Computed values

free-standing (100) slab of polar orthorhombic (Pca21) Hf0.5Zr0.5O2 with 8 cation layers, polar c axis, alternating Hf and Zr planes, relaxed in-plane lattice parameters, as-cut areas used, clean surfaces labeled by the as-cut polarization by one-shot HSE06 on r2SCAN+rVV10 orbitals and geometries (remark: not checked against measurements; the film left that phase as it relaxed, and what it became depends on the search; the k-mesh can miss a band edge) -> ionisation energy (polarization's positive face) 9.12 eV, ionisation energy (polarization's negative face) 9.12 eV, electron affinity (polarization's positive face) 3.40 eV, electron affinity (polarization's negative face) 3.39 eV, computed band gap (counting any surface states) 5.72 eV
unsupported 4-cation-layer ZrO2 (110) slab cleaved from the monoclinic P21/c phase, clean surface by r2SCAN+rVV10 (remark: not checked against measurements; the k-mesh can miss a band edge) -> ionisation energy (mean of both faces) 6.21 eV, electron affinity (mean of both faces) 1.97 eV, computed band gap (counting any surface states) 4.24 eV
a free-standing (011) film of 8 cation layers cut from monoclinic (P21/c) HfO2, with 1 H2O taken up on each face per 37 Å² cell by one-shot HSE06 on r2SCAN+rVV10 orbitals and geometries (remark: this method missed its lab check; sensitive to the arrangement of H; the k-mesh can miss a band edge) -> ionisation energy (from the bulk band edge, mean of both faces) 6.95 eV